DFT results

## MoCo$_3$Al$_2$ (P4/mmm, tetragonal)
DFT-PBEsol results
lattice parameter along the a axis: 2.731 Å
lattice constant c: 9.362 Å
ρ: 7.769 g/cm3
mean nearest-neighbour distance: 2.456 Å
shortest nearest-neighbor distance: 2.423 Å

## In$_4$NPAs$_2$ (P$\bar{4}$2m, tetragonal)
HSE12s results
density of electronic states g(E) within roughly 0.4 eV on either side of the Fermi level: 0.090 states/eV per atom

## HgGaTeI (P3m1, trigonal), 2D slab, 1L
mBEEF results
effective mass of electrons: 0.14 m_e

## La4Pt (I4/m), Ag substituting for Pt, 1 in 5
optB88-vdW results
remark: doubtful: it includes the strain energy of another functional's geometry
energy of substitution: 1.7 eV

## YPtAg (Cmcm, orthorhombic)
MACE-MPA-0 (machine-learned potential) results
atomic volume: 21 Å³/atom

## Ta2NbMoB4 (Amm2), neutral H interstitial, 24-atom cell
hybrid DFT (HSE06) results
density of electronic states g(E) within roughly 0.4 eV on either side of the Fermi level: 0.263 states/eV per atom

## Sn$_5$Se$_6$ (C2/m, monoclinic), (010)-oriented surface, 18.4 Å thick film
DFT-PBEsol results
E$_{surf}$: 0.5 J m⁻²

## Ni$_4$Cu$_3$ (I4/mmm, tetragonal)
DFT (r2SCAN) results
total magnetic moment per atom: 0.3 μ_B/atom

## HfZr$_4$Se$_{10}$ (C2/m, monoclinic), 2D slab, 2 layers thick
r²SCAN+D3(BJ)-ATM results
ionisation energy: 5.9 eV

## TaW2Mo (Fm-3m)
EAM (force field) results
atomic volume: 16 Å³/atom

## Mn$_2$Fe$_5$ (P$\bar{1}$, triclinic), (010)-oriented surface, 10.6 Å thick film
hybrid DFT (HSE06) results
total magnetic moment per atom: 3.2 μ_B/atom

## Sc5HfZn6 (Cmmm), (010) surface, 7.0 Å film
mBEEF results
remark: doubtful: it includes the strain energy of another functional's geometry
E$_{surf}$: 1.4 J m⁻²

## Sc3AsS2 (C2/m), P substituting for As, 1 in 5
WC results
remark: doubtful: it includes the strain energy of another functional's geometry
energy of substitution: -0.5 eV

## PtPd$_6$Cu (Fm$\bar{3}$m, cubic), neutral vacant Cu site (Va$_\text{Cu}$), pure-element reservoirs, 32-atom supercell
DFT (r2SCAN) results
remark: doubtful
E$_f$: 1.2 eV

## Ca$_4$PtBiO (I4mm, tetragonal), neutral Ca on the Bi site (Ca$_\text{Bi}$), 35-atom host supercell
hybrid DFT (HSE06) results
density of electronic states g(E) within roughly 0.4 eV on either side of the Fermi level: 0.335 states/eV per atom

## Mg$_5$Ag$_6$Al (C2/m, monoclinic), neutral Mg on the Ag site (Mg$_\text{Ag}$) (next to 6 Ag, 2 Al and 6 Mg), 24-atom host supercell
DFT-PBEsol results
density of electronic states g(E) within roughly 0.4 eV on either side of the Fermi level: 0.274 states/eV per atom